Calculated properties

amorphous In-Ga-Zn-O (In:Ga:Zn = 2:3:1), O atom (bonded to 3 In and 1 Ga at 1.90 to 2.30 Å), pristine structure from quench run 2 by r²SCAN (remark: such values missed their lab check; a learned potential made the glass) -> ¹⁷O quadrupolar coupling constant C_Q -2.31 MHz, η (EFG) 0.46
bare (0001)-oriented ruthenium surface, ordered monolayer of the alcohol C4H10O (R-OH → RO* + ½ H2, R = butyl), coverage 5.29 molecules nm⁻², 1 per surface cell by rev-vdW-DF2 (remark: this kind of calculation missed its lab check) -> d$_{SAM}$ (top uncoated-surface atom to top adsorbate atom, excl. H) 6.1 angstrom
clean Si(001)-(2×1) apart from the reaction site, reaction GeH2* → GeH* + H* (decomposition of an adsorbed fragment; the group's H moves to a surface Si atom that is bonded to its site) bridging neighbouring atoms of two dimers in one row (Si and Si), surface supercell of 2.36 nm² by r2SCAN+rVV10 (remark: not checked against measurements) -> reaction energy to the product, at the best site found -0.74 eV
α-Al2O3 (R-3c), vacancy of Al, charge -1, spin 1, about C1 symmetry, nucleus: Al with 6 O at 1.82 to 1.97 Å, 1.93 Å from the atom with the most spin by DD-PBE0 on HSE06 geometries (remark: the isotropic part lacks core polarization) -> isotropic ²⁷Al HFCC -11.7 MHz, axial hyperfine coupling constant b of ²⁷Al with A∥ = a + 2b 0.69 MHz
amorphous In-Ga-Zn-O (In:Ga:Zn = 2:1:1), Ga atom (bonded to 4 O; 3.67 Å from the defect) at an O vacancy holding one H (charge -1; as H on metal; the missing O was bonded to 1 In, 1 Ga and 1 Zn; nearest metals In at 2.2 Å, In at 2.6 Å, Ga at 3.3 Å, Zn at 3.6 Å and Ga at 3.8 Å) by HSE06 on r2SCAN geometries (remark: such values missed their lab check; a learned potential made the glass; it may ionize in a larger cell; metals trap two of the electrons, and in HSE06 such forms are almost never as stable as charge +1; includes a lasting rearrangement of the glass) -> gallium-71 quadrupolar coupling C_Q 19.5 MHz
hydroxylated monoclinic HfO$_2$ ($\bar{1}$11) facet with 2.3 terminal OH and 2.3 μ-OH groups per nm², C atom (bonded to F and 2 C, and to Hf of the surface) of intact adsorbed hexafluorobutadiene, 0.76 nm⁻² coverage by HSE06 ΔSCF on r2SCAN+rVV10 geometries (remark: its lab check passed, but had no case like this; a bond of the surface opens) -> binding energy E$_b$ of the carbon 1s level with respect to the vacuum level of the surface without adsorbates (calibrated to one measured line) 291.03 eV
Ti(NH$_2$)Cl$_3$(ads) → Ti(NH$_2$)Cl$_2$(ads) + Cl(ads) on TiN(100) with mixed N/Ti termination by harmonic transition-state theory on RPBE//rev-vdW-DF2 -> log10(k$_1$/s⁻¹), forward step, T = 200 °C 2.2, log10(k$_1$/s⁻¹), forward step, T = 300 °C 4.1, log10(k$_1$/s⁻¹), forward step, T = 400 °C 5.5, lg(k$_{rev}$/s⁻¹) at 300 °C, site-normalised, unit coverages 9.6
Cl substituting for Ni at the coincidence interface of Si-terminated NiSi2(111) with Ti-terminated TiN(111), solute coverage 1 atom per 0.88 nm², 7:12 coincidence cell, 10.9° rotation, TiN strained -2.8% and -2.8% by r²SCAN (remark: not checked against measurements; an idealized interface, with no sites tried inside the TiN; the conductor would break within itself first) -> segregation energy at the TiN fracture surface relative to substitutional solute in bulk NiSi$_2$ (negative if favourable) -7.09 eV
interstitial C atom at the 48.9° asymmetric Σ51 grain boundary (1 $\bar{4}$ 0)/($\bar{1}$0 $\bar{2}$ 7) of bcc Mo, MLFF-screened site, rank 2 out of 123 counting from the most stable, areal solute concentration 0.81 atoms/nm² by r²SCAN -> minimum C-Mo internuclear distance 2.08 angstrom, Bader charge of the C solute -1.48 e, atomic volume of the C solute (Voronoi) 10.2 Å3
the aqueous cleavage of the Si-O bond of Si(OSiH3)F2-OSiH3 (a cluster model of SiO2) by H2PO4⁻, 3 further explicit waters, etchant at 1 mol/L, an alternative to the lowest path found, associative path by LC-ωPBE-D3(BJ)/SMD//B3LYP-D4 (remark: this method missed its lab check) -> Gibbs free energy barrier at 25 °C (largest rise from the reactants or any preceding minimum) 42.4 kJ/mol
Cl on Se's site in free-standing monolayer 1T-PtSe2 by rev-vdW-DF2 (remark: a lower bound, as the guest's own compounds aren't counted; not checked against measurements) -> defect formation energy in the neutral charge state, Pt-rich limit, Cl$_2$ gas as the Cl reservoir -0.11 eV, defect formation energy in the neutral charge state, Se-rich limit, Cl$_2$ gas as the Cl reservoir 0.32 eV
Hdmap adsorbed on Ni-terminated δ-Ni2Si(100) (axes b < a < c), Hdmap: 1-dimethylamino-2-propanol by rev-vdW-DF2 (remark: this method missed its lab check on binding energies) -> harmonic Gibbs free energy of adsorption at 10 Pa and 200 °C -0.30 eV, harmonic Gibbs free energy of adsorption at 10 Pa and 300 °C 0.00 eV, harmonic Gibbs free energy of adsorption at 10 Pa and 400 °C 0.29 eV
bare (111)-oriented rhodium surface, Se atom (bonded to 2 H, and to Rh of the surface) of intact adsorbed H2Se, 1.01 nm⁻² coverage by PBEsol ΔSCF on r2SCAN+rVV10 geometries (remark: not checked against measurements; at best metastable, as a reacted form is lower) -> XPS chemical shift of Se 3d5/2 vs. Se bonded to 2 H in H$_2$Se(g) (adsorbate-free surface work function added) -1.16 eV
wurtzite Al0.67Sc0.33N with Ga on 25% of the cation sites, stress-free, one quasi-random Al20Sc16Ga12N48 cell by r2SCAN+rVV10 (remark: this method missed its lab check) -> electromechanical coupling factor kt² 16.2 %
N_O in amorphous In-Ga-Zn-O (In:Ga:Zn = 3:1:2), at an O site originally bonded to Zn at 1.94 Å, Ga at 1.95 Å, Zn at 2.06 Å, In at 2.24 Å by HSE (remark: a learned potential made the glass; not checked against measurements, and a related check on crystals missed; the RPA puts such levels lower in energy; one site in one model; may include the glass's own relaxation) -> E$_{CBM}$ - E(+/-) 0.73 eV
thermal ALD, film: RuAl, starting surface: RuAl(100), Al-terminated, pulse sequence: Ru(CO)$_5$, Al(CH$_3$)$_2$Cl, H$_2$, doses: 10 Pa for 2 s then 100 Pa for 10 s then 100 Pa for 10 s, with 5 s purges by a mean-field microkinetic model on r2SCAN+rVV10//rev-vdW-DF2 (worse than guessing on published processes) (remark: this model missed its lab check; growth from the precursor alone may be false; the model has no sink for the precursor's carbon, so any that stays limits growth; no growth of RuAl, with solid C favoured; that may be false, as this functional puts deposition too far uphill; not yet steady) -> net Al deposition per ALD cycle at 200 °C 0.013 atoms/nm², net Ru deposition per ALD cycle at 200 °C 0.00 atoms/nm²